Simulation summary

crystal	symmetry	case	method	remark	result
ordered KCl0.5Br0.5	R-3m	-1.5% uniaxial strain parallel to [11-20]	DFT (PBE)	-	energy relative to the unstrained cell 0.643 meV/atom; uniaxial stress, positive in tension -0.272 GPa
ScAl5N6	R3	(11-20) plane strained biaxially by +3%, remaining dimensions unchanged	PET-OMAD-S (machine-learned potential)	-	energy relative to the unstrained cell 23.62 meV/atom; mean in-plane stress, positive in tension 10.94 GPa
Cu6TaVSe8	P-4m2	-1% biaxial strain in the (001) plane	MACE-MPA-0 (machine-learned potential)	-	energy relative to the unstrained cell 1.109 meV/atom; mean in-plane stress, positive in tension -0.781 GPa
Ga2Al2Sb3P	P3m1	(0001) plane strained biaxially by -1.5%	DFT (PBE)	doubtful: it includes the strain energy of another functional's geometry	energy relative to the unstrained cell 12.86 meV/atom
TaWCo6	P-6m2	-1% uniaxial strain parallel to [0001]	PET-OMat-S (machine-learned potential)	-	energy relative to the unstrained cell 1.418 meV/atom; uniaxial stress, positive in tension -3.969 GPa
BiInSe3	-	sheet, +1.5% biaxial strain in its plane	MACE-MPA-0 (machine-learned potential)	-	energy relative to the unstrained cell 3.472 meV/atom; mean in-plane stress, positive in tension 1.245 N/m
Ti2CrN3	C2/m	shear strain of +3% between the [010] and [001] directions	PET-OMat-S (machine-learned potential)	-	energy relative to the unstrained cell 3.090 meV/atom; shear stress 3.784 GPa
Zr3Fe4Sb2	P-62m	+3% uniaxial strain parallel to [11-20]	DFT (PBEsol)	-	energy relative to the unstrained cell 6.869 meV/atom; uniaxial stress, positive in tension 4.558 GPa
ordered Zr0.5Ti0.5O2	Pmn21	+3% uniaxial strain parallel to [100]	PET-MAD-S 1.6 (machine-learned potential)	-	energy relative to the unstrained cell 7.616 meV/atom; uniaxial stress, positive in tension 4.316 GPa
Fe4Pt5Ni7	P-4m2	+4.5% shear strain between [100] and [001]	EAM (force field)	-	energy relative to the unstrained cell 6.853 meV/atom; shear stress 4.122 GPa
ordered Bi2S1.5Te1.5	R3m	(001) plane strained biaxially by +4.5%	PET-MAD-S 1.6+D3(BJ) (machine-learned potential)	-	energy relative to the unstrained cell 26.00 meV/atom; mean in-plane stress, positive in tension 2.989 GPa
ordered Mg0.25Cd0.75S	Amm2	ε = -4.5% along [001], all other strain components zero	DFT (PBE)	-	energy relative to the unstrained cell 11.75 meV/atom; uniaxial stress, positive in tension -3.157 GPa
1T-HfSe2	P-3m1	shear strain of +3.6% between the [11-20] and [0001] directions	PBE+D3(BJ)	-	energy relative to the unstrained cell 1.441 meV/atom; shear stress 0.532 GPa
tsumoite (BiTe)	-	(0001) plane strained biaxially by -1.5%	PET-OMat-S+D3(BJ) (machine-learned potential)	-	energy relative to the unstrained cell 2.352 meV/atom; mean in-plane stress, positive in tension -0.739 GPa
Mg4Se3Te	Cm	-3% biaxial strain in the (001) plane	PET-MAD-S 1.6 (machine-learned potential)	-	energy relative to the unstrained cell 10.27 meV/atom; mean in-plane stress, positive in tension -2.019 GPa
HfTa5C6	P-3m1	ε = +2.4% along [0001], all other strain components zero	PET-OMat-S (machine-learned potential)	-	energy relative to the unstrained cell 9.968 meV/atom; uniaxial stress, positive in tension 11.33 GPa